r²SCAN+rVV10 gives an O atom (bonded to 2 H, and to Si of the surface) of intact adsorbed H2O on CoSi2(111) (bare, Si-Co-Si termination) (surface coverage 0.91 nm⁻²) a length of the O–H bond of 0.98 Å, a distance from adsorbate O to the bonded surface Si atom of 1.99 Å and a perpendicular height above the outermost heavy atom of the adsorbate-free substrate of 1.9 Å. a collision-limit estimate on ωB97M-V//PBE0-D3(BJ) gives the gas-phase reaction InCl2Br → InCl2 + Br (remark: not checked against measurements) a log10(k∞,max/s⁻¹) at 200 °C of -16.9, a log10(k∞,max/s⁻¹) at 300 °C of -11.0 and a log10(k∞,max/s⁻¹) at 400 °C of -6.9.